DFT results

According to r²SCAN+rVV10, the etch step (*CH2)SiF3 + HF(g) + NH3(g) → *CH3 + NH3(g) + SiF4(g) (HF breaking the last Si-C back bond, with NH3 as the proton's relay) on (101)-oriented α-cristobalite SiO$_2$ with 4.9 single surface silanol groups per square nanometer (1.63 nm² cell) (remark: the saddle covers only a later part of the step) has an outward dipole moment of the cell at the TS relative to the unreacted surface of -0.27 e Å.